Simulation summary

DFT-r2SCAN gives TiFeCoGa (space group F-43m) a lattice constant a of 5.758 Å.

DFT (LDA) gives the (001) surface of Sc2Mo2C3 (space group C2/m) (10.3 Å film) a calculated band gap of 0.0 eV.

r2SCAN+rVV10 predicts that AlGa₂Ni₃ (space group No. 164) has a density of states within about 0.2 eV of the Fermi level of 0.416 states/eV per atom.

DFT-HSE06 gives the (100) surface of Hf6C3N2O (space group C2/m) (6.8 Å film) (remark: doubtful: it includes the strain energy of another functional's geometry) a surface energy of 2.0 J/m².

DFT-HSE06 gives SnPtBaGe₂ (space group No. 107) a density of states within about 0.4 eV of the Fermi level of 0.306 states/eV per atom.

N12 predicts that Y₃LaAs₄ (space group No. 65) has a density of states within about 0.4 eV of the Fermi level of 0.146 states/eV per atom.

MVS gives the (001) surface plane of MoCa₂N₃ (space group No. 2) (d_slab = 11.8 Å) an electron affinity of 2.6 eV.

HISS gives the (010) surface plane of MnHfO₄ (space group No. 13) (d_slab = 5.1 Å) (remark: not the ground state) a net magnetic moment of 0.5 μB per atom.

DFT-r2SCAN gives the (010) surface of Sr2PdGe2 (space group C2/m) (8.8 Å film) a mean distance to the nearest neighbour of 2.709 Å, a distance between the film's outermost nuclei of 6.947 Å and a shortest distance between two atoms of 2.320 Å.

DFT-r2SCAN predicts that the (112̄0) surface plane of Zn₂Ba₂O₂SeTe (space group No. 156) (d_slab = 4.2 Å) has a surface energy of 0.4 J/m².

DFT-PBEsol predicts that the (110) surface plane of ZnZrSc₄ (space group No. 123) (d_slab = 4.5 Å) has a work function of 3.3 eV.

DFT-HSE06 gives a neutral Bi interstitial in Na2LaBiTe4 (space group P2/m) (32-atom cell) a calculated gap between filled and empty levels of 0.371 eV, a net spin moment of the cell of 1 μB and a largest spin moment on one atom of 0.234 μB.

DFT-HSE06 predicts that the (112̄0) surface plane of Cu₆Ag (space group No. 148) (d_slab = 10.2 Å) has a density of states within about 0.2 eV of the Fermi level of 0.244 states/eV per atom.

vdW-DF3-opt1 predicts that the (010) surface of CsRb2LaF6 (space group C2/m) (7.0 Å film) has an electron affinity of 1.6 eV.

DFT-HSE06 predicts that a slab cut parallel to the (010) plane of BiPd₄Pt (ca. 8 Å thick, in the ordered crystal's own setting, outermost Pd sites occupied by Zn) has a density of states within about 0.2 eV of the Fermi level of 0.343 states/eV per atom.

DFT-PBEsol predicts that the (0001) surface of Pd2Sn4Sb (space group R-3m) (9.5 Å film) has a work function of 4.2 eV.